- hydroxylated (101) face of α-cristobalite SiO2 with 4.9 OH nm⁻² present as single silanols, band of the O-H stretch of OH bonded to Si (3 modes per cell) at the reacting site before the step O-H* + Si(nPr)(OMe)3 → O-Si(nPr)(OMe)2* + MeOH, 1.6 nm² cell: PBEsol (remark: not checked against measurements) infrared intensity (per cell, field normal to the surface) 3.6 km/mol
- α-Ga2O3 (R-3c), interstitial Fe: DD-RSH-CAM (remark: this charge state isn't settled) distance from the Fe atom to its nearest neighbour, O (charge +6) 1.80 Å, distance from the Fe atom to its nearest neighbour, O (charge +3) 1.97 Å, distance from the Fe atom to its nearest neighbour, O (charge +2) 2.05 Å